Calculated properties

Au<sub>4</sub>Ba<sub>8</sub>Rh in R-3m, no. 166
functional: r2SCAN+D3(BJ)-ATM
N(E) within ~0.4 eV of E<sub>F</sub>: 0.717 states/eV per atom

Ir<sub>3</sub>MnNb<sub>2</sub> in P2/m, no. 10
functional: PBEsol
remark: doubtful: it relaxed to a cell whose proportions differ from the given one's by over 8%
N(E) within ~0.4 eV of E<sub>F</sub>: 0.677 states/eV per atom
DOS spin polarization near E<sub>F</sub>: -15.42 %
maximum local spin moment: 1.305 Bohr magnetons

B<sub>2</sub>Hf<sub>3</sub>Ir<sub>5</sub> in P4/mbm, no. 127, Co atom occupying an Ir lattice site (4-fold site), site fraction 1/20
functional: r²SCAN
N(E) within ~0.4 eV of E<sub>F</sub>: 0.284 states/eV per atom

Al<sub>5</sub>Co<sub>2</sub>Ir<sub>2</sub>Pt in P-1, no. 2, Pb atom occupying an Al lattice site (next to 6 Al, 3 Co, 4 Ir and 1 Pt), site fraction 1/15
functional: HSE06
N(E) within ~0.4 eV of E<sub>F</sub>: 0.220 states/eV per atom

AgIr<sub>2</sub>Zn<sub>9</sub> in P4/mmm, no. 123, Ni atom occupying a Zn lattice site (site 1 of 4), site fraction 1/36
functional: r2SCAN+rVV10
N(E) within ~0.4 eV of E<sub>F</sub>: 0.285 states/eV per atom

MoPt6Pd in P4/mmm, Cu substituting for Pt (next to 4 Pd and 8 Pt), 1 in 24
functional: PBEsol
N(E) within ~0.4 eV of E<sub>F</sub>: 0.983 states/eV per atom

Pd3Tl2S2 in R-3m, neutral N interstitial, 28-atom cell
functional: PBEsol
N(E) within ~0.4 eV of E<sub>F</sub>: 0.475 states/eV per atom

AlGa<sub>2</sub>N<sub>2</sub>P in P6<sub>3</sub>mc, no. 186, Si atom occupying a P lattice site, site fraction 1/6
functional: r2SCAN+SOC
N(E) within ~0.4 eV of E<sub>F</sub>: 0.063 states/eV per atom

C<sub>6</sub>GeSi<sub>5</sub> in Cm, no. 8, Al atom occupying a Si lattice site (site 4 of 5), 10% Al substitution
functional: HSE06+D3(BJ)
N(E) within ~0.4 eV of E<sub>F</sub>: 0.037 states/eV per atom

Y2NiGe3 in P6/mmm
functional: PBEsol
N(E) within ~0.4 eV of E<sub>F</sub>: 0.393 states/eV per atom

Ca<sub>5</sub>F<sub>2</sub>N<sub>4</sub>Nb in Amm2, no. 38, neutral Ca vacancy (4-fold site), periodic cell with 36 atoms
functional: HSE06
N(E) within ~0.4 eV of E<sub>F</sub>: 0.074 states/eV per atom

LaPd in Pnma, no. 62
functional: PBEsol
N(E) within ~0.4 eV of E<sub>F</sub>: 0.758 states/eV per atom

Au<sub>3</sub>O<sub>2</sub> in R-3m, no. 166
functional: HSE06
N(E) within ~0.4 eV of E<sub>F</sub>: 0.315 states/eV per atom

BaIr2 in P4332, neutral O interstitial, 24-atom cell
functional: LAK
N(E) within ~0.4 eV of E<sub>F</sub>: 0.553 states/eV per atom

RuSn<sub>2</sub> in I4/mcm, no. 140, Y atom occupying a Ru lattice site, site fraction 1/8
functional: HSE06
N(E) within ~0.4 eV of E<sub>F</sub>: 0.404 states/eV per atom

GeSi<sub>7</sub> in R-3m, no. 166, As atom occupying a Ge lattice site, biaxial ε<sub>∥</sub> = +0.8% in (0001) ({111} in cubic indices), 1/4 substitution
functional: revTPSS
N(E) within ~0.4 eV of E<sub>F</sub>: 0.438 states/eV per atom

YbRhIn5 in P4/mmm
functional: PBEsol
remark: doubtful
N(E) within ~0.4 eV of E<sub>F</sub>: 1.351 states/eV per atom

C<sub>2</sub>HfNb<sub>2</sub> in C2/m, no. 12, Na atom occupying a Hf lattice site, site fraction 1/7
functional: r²SCAN
N(E) within ~0.4 eV of E<sub>F</sub>: 0.397 states/eV per atom

BN<sub>2</sub>Zr<sub>4</sub> in P2<sub>1</sub>/m, no. 11, As atom occupying a N lattice site, site fraction 1/8
functional: r²SCAN
N(E) within ~0.4 eV of E<sub>F</sub>: 0.408 states/eV per atom

CoSe (cobalt(II) selenide) in R3m, no. 160, P atom occupying a Se lattice site, site fraction 1/15
functional: r²SCAN
N(E) within ~0.4 eV of E<sub>F</sub>: 0.674 states/eV per atom

ZrWN2 in P-6m2, neutral W interstitial, 32-atom cell
functional: HSE12s
N(E) within ~0.4 eV of E<sub>F</sub>: 0.310 states/eV per atom

Pd3Au4Bi in I4/mmm, neutral Au vacancy, 32-atom cell
functional: r²SCAN
N(E) within ~0.4 eV of E<sub>F</sub>: 0.461 states/eV per atom

Au<sub>3</sub>Pt<sub>4</sub>Zn in Fmm2, no. 42
functional: r2SCAN+SOC
N(E) within ~0.4 eV of E<sub>F</sub>: 0.621 states/eV per atom
ΔE<sub>mix</sub> vs. Pmmn PtZn and Pmmn PtAu: -12.81 meV/atom

Ge<sub>4</sub>Ni<sub>3</sub> in C2/m, no. 12
functional: PBEsol
N(E) within ~0.4 eV of E<sub>F</sub>: 0.377 states/eV per atom